- BP in F4̄3m, #216, Mn_B substitutional defect at a 30° Shockley partial with B core, Burgers vector 1/6⟨112⟩, line along ⟨110⟩, glide plane (111), core structure: glide set, with its core atoms paired along the line, one defect per 12.8 Å of line: HSE06 on r²SCAN geometries (remark: not checked against measurements) equilibrium charge state q at the dislocation core for E_F = E_VBM + E_g/2 0.00 e, stable q (bulk site, E_F − E_V = E_g/2) -1 e, +1/0 charge-state transition energy at the dislocation core, referenced to the bulk valence band edge 0.68 eV, +2/0 charge-state transition energy in the bulk crystal, away from the dislocation, referenced to the bulk valence band edge 0.05 eV, 0/-1 charge-state transition energy in the bulk crystal, away from the dislocation, referenced to the bulk valence band edge 0.93 eV
- Si in Fd3̄m, #227, Si-site Mg at a full 60° dislocation, Burgers vector 1/2⟨110⟩, line along ⟨110⟩, glide plane (111), core structure: glide set, with a 5/7 ring and its core atoms paired along the line, one defect per 15.4 Å of line: HSE06 on r²SCAN geometries (remark: not checked against measurements) equilibrium charge state q at the dislocation core for E_F = E_VBM + E_g/2 0.00 e, stable q (bulk site, E_F − E_V = E_g/2) -1 e, +2/0 charge-state transition energy at the dislocation core, referenced to the bulk valence band edge 0.35 eV, +1/0 charge-state transition energy in the bulk crystal, away from the dislocation, referenced to the bulk valence band edge 0.24 eV, 0/-1 charge-state transition energy in the bulk crystal, away from the dislocation, referenced to the bulk valence band edge 0.45 eV, -1/-2 charge-state transition energy in the bulk crystal, away from the dislocation, referenced to the bulk valence band edge 0.81 eV
- GaAs in F4̄3m, #216, Ni_i at the As core of the Lomer edge dislocation, Burgers vector 1/2⟨110⟩, line along ⟨110⟩, glide plane (001), core structure: 5/7 ring, one defect per 16.0 Å of line: HSE06 on r²SCAN geometries (remark: not checked against measurements; the crystal between the cell's cores is strongly sheared) stable q (core site, E_F 47% of the way from VBM to CBM) 0.00 e, lowest-formation-energy charge state in the bulk crystal, E_F − E_V = 47% of E_g 0.00 e, +1/0 charge-state transition energy in the bulk crystal, away from the dislocation, referenced to the bulk valence band edge 0.60 eV
- interstitial Sn in amorphous Si₂N₂O, Fermi level at mid-gap: DD-PBE0 on r²SCAN geometries (remark: not checked against measurements; a learned potential made the glass; no lower charge was tried; the guest binds to a flaw of the glass in some cells) ground-state charge state 0.00 e
- extra platinum atom in fluorosilicate glass (SiOF) with F content of 7%, Fermi level at mid-gap: HSE06 on r²SCAN geometries (remark: not checked against measurements; the glass is a bond-switching model) ground-state charge state 0.00 e
- an extra Ga atom in amorphous ZrO2, Fermi level at mid-gap: r²SCAN+rVV10 on r²SCAN geometries (remark: not checked against measurements; a learned potential made the glass) ground-state charge state 3 e
- an extra Mg atom in amorphous SrTiO3, Fermi level at mid-gap: r²SCAN+rVV10 on r²SCAN geometries (remark: not checked against measurements; a learned potential made the glass) ground-state charge state 2 e
- SiC in P63mc, Sc on Si's site at the C core of the Frank partial of vacancy type, 4H polytype, Burgers vector 1/4[0001], line along ⟨11-20⟩, fault plane (0001), lowest core structure found, one defect per 12.3 Å of line: HSE06 on r²SCAN geometries (remark: not checked against measurements) equilibrium charge state q at the dislocation core for E_F = E_VBM + E_g/2 -1 e, stable q (bulk site, E_F − E_V = E_g/2) -1 e, +1/0 charge-state transition energy at the dislocation core, referenced to the bulk valence band edge 1.21 eV, 0/-1 charge-state transition energy at the dislocation core, referenced to the bulk valence band edge 1.43 eV, 0/-1 charge-state transition energy in the bulk crystal, away from the dislocation, referenced to the bulk valence band edge 0.45 eV
- AlSb in F4̄3m, #216, Al-site Ga at the 90° Sb-core Shockley partial, Burgers vector 1/6⟨112⟩, line along ⟨110⟩, glide plane (111), core structure: glide set, with the double-period reconstruction, one defect per 17.5 Å of line: HSE06 on r²SCAN geometries (remark: not checked against measurements) equilibrium charge state q at the dislocation core for E_F = E_VBM + E_g/2 0.00 e, stable q (bulk site, E_F − E_V = E_g/2) 0.00 e, 0/-2 charge-state transition energy at the dislocation core, referenced to the bulk valence band edge 0.90 eV
- Ge in Fd3̄m, #227, titanium interstitial at the Lomer edge dislocation, Burgers vector 1/2⟨110⟩, line along ⟨110⟩, glide plane (001), core structure: 5/7 ring, one defect per 16.1 Å of line: HSE06 on r²SCAN geometries (remark: not checked against measurements; an electronic state is unsure; the crystal between the cell's cores is strongly sheared) stable q (core site, E_F 12% of the way from VBM to CBM) 1 e, lowest-formation-energy charge state in the bulk crystal, E_F − E_V = 12% of E_g 2 e, +2/+1 charge-state transition energy in the bulk crystal, away from the dislocation, referenced to the bulk valence band edge 0.18 eV
- InP in F4̄3m, #216, In-site Cd at the 30° P-core Shockley partial, Burgers vector 1/6⟨112⟩, line along ⟨110⟩, glide plane (111), core structure: glide set, with its core atoms paired along the line, one defect per 16.7 Å of line: HSE06 on r²SCAN geometries (remark: not checked against measurements) equilibrium charge state q at the dislocation core for E_F = E_VBM + E_g/2 -1 e, stable q (bulk site, E_F − E_V = E_g/2) -1 e
- GaN in P6₃mc, #186, substitutional Y on the Ga site at a perfect basal ⟨a⟩ screw dislocation, Burgers vector 1/3⟨11-20⟩, line along ⟨11-20⟩, core structure: shuffle set, in the middle of a six-membered ring, one defect per 12.7 Å of line: HSE06 on r²SCAN geometries (remark: not checked against measurements) equilibrium charge state q at the dislocation core for E_F = E_VBM + E_g/2 0.00 e, stable q (bulk site, E_F − E_V = E_g/2) 0.00 e